DFT results

Task: estimate the r2SCAN ΔSCF on r2SCAN+rVV10 geometries result for a surface Hf atom (bonded to 6 O, and to F of the adsorbate; 1.2 Å below the adsorbate-free surface's top heavy atom) beside intact adsorbed hexafluorobutadiene on pristine monoclinic HfO2(-111) (adsorbed at a surface density of 0.76 × 10¹⁴ per cm²) (remark: its lab check passed, but had no case like this; at best metastable, as a reacted form is lower; less sure for a transition metal in a compound).
Answer: Hf 4f7/2 CLS relative to the substrate component 0.32 eV, initial-state Hf 4f7/2 chemical shift referenced to the substrate signal 0.23 eV and final-state contribution to the Hf 4f7/2 core-level shift relative to the substrate peak 0.09 eV